Simulation summary

LiAsSe2 in P4/mmm; r2SCAN+D3(BJ) (remark: doubtful: it includes the strain energy of another functional's geometry); E_f: -0.5 eV/atom
MoMn in Pm-3m; LAK (remark: doubtful: it includes the strain energy of another functional's geometry); E_f: 0.6 eV/atom
AgCu5Pb2 in Amm2; PBEsol; E_f: 0.2 eV/atom
Ag3Ni3In2Sb2 in Pmm2; PBE (remark: doubtful: it includes the strain energy of another functional's geometry); E_f: 0.1 eV/atom
La4CuInO8 in C2/m; PBEsol; E_f: -2.7 eV/atom
Hf6BSn2 in P-62m; PET-OMat-S (machine-learned potential); E_f: -0.4 eV/atom
ordered In0.5Ga0.5Sb in P3m1; PBE; E_f: -0.1 eV/atom
ordered In0.75Ga0.25Te in I422; PBE (remark: doubtful: it includes the strain energy of another functional's geometry); E_f: -0.2 eV/atom
ordered InP0.2As0.8 in R3m; PBEsol; E_f: -0.2 eV/atom
LaYO3 in P3m1; RPBE (remark: doubtful: it includes the strain energy of another functional's geometry); E_f: -3.3 eV/atom
WSSe, sheet; MS2; E_f: -0.4 eV/atom
ordered ZrS0.5Se1.5 in P-3m1, P-3m1-type order, 12% pairs of dissimilar atoms; PET-OMat-S (machine-learned potential) (remark: doubtful: it includes the strain energy of another functional's geometry); E_f: -1.4 eV/atom